According to PBE0, AgCuHgI4 (P222) has a theoretical VBM–CBM gap of 1.68 eV. At the DFT (PBEsol) level, delafossite CuInO2 (R-3m) (+1.6% biaxial strain in the (11-20) plane, other dimensions held) shows a lowest zone-centre optic mode frequency (negative when imaginary) of 124.4 cm-1.